In the lab, NbSi2 (P6222) shows a work function of 4.19 eV (298 K). According to r²SCAN, the (0001) surface of C40 NbSi2 (space group P6422) (4.4 Å film) has a work function of 4.3 eV.

At the PBE level, the (11-20) facet of rhombohedral Li2TaNbO6 (space group R-3) (thickness t = 7.7 Å) (remark: doubtful: it includes the strain energy of another functional's geometry) shows a surface energy of 1.1 J/m².

At the AM05 level, Ti4PdPt3Sn4 (space group P-43m) shows a hole mass (harmonic mean over directions) of 0.797 m_e.

At the r²SCAN level, monoclinic ZrTiSe4 (space group P2/m) (remark: doubtful: it includes the strain energy of another functional's geometry) shows a formation energy of -1.4 eV per atom.

According to PET-OMat-S (machine-learned potential), the (110) facet of cubic HgTe (space group F-43m) (thickness t = 9.4 Å) has a surface energy of 0.1 J/m².

According to PBE+D3(BJ), monoclinic WMoTe4 (space group Pm) has a formation energy of -0.2 eV per atom.

At the MACE-MPA-0+D3(BJ) (machine-learned potential) level, monoclinic TaNbO5 (space group P21/m) shows a formation energy of -2.9 eV per atom.

According to GLLB-SC, the (11-20) facet of trigonal MgCdZn2S4 (space group P3m1) (thickness t = 3.9 Å) has a calculated smallest direct gap of 5.218 eV.

At the PBE level, the (100) surface of Ag2S (space group Cmcm) (9.2 Å film) shows an ionization potential of 5.8 eV.

According to PBE, indium substituting for cadmium (site 2 of 3) in trigonal CdZnO2 (space group P3m1) (substituted fraction x = 1/12) has a calculated gap between filled and empty levels of 0.000 eV.

According to LDA, the (010) facet of orthorhombic TiSiO4 (space group Pmc21) (thickness t = 15.3 Å) has an ionization potential of 6.5 eV.

At the r²SCAN level, the (11-20) facet of rhombohedral AlBNAs (space group R3m) (thickness t = 9.8 Å) (remark: doubtful: it includes the strain energy of another functional's geometry) shows a surface energy of 1.1 J/m².